DFT results

Crystal; Symmetry; Theory; Debye temperature from elastic constants [K]; experimental value
silver indium telluride; No. 115; PET-MAD-S 1.6 (machine-learned potential); 150.4; AgInTe2 (I-42d): Debye temperature 155.9 K (extrapolated to 0 K)
Al₂GaN₃; No. 156; DFT-PBEsol; 776.4; -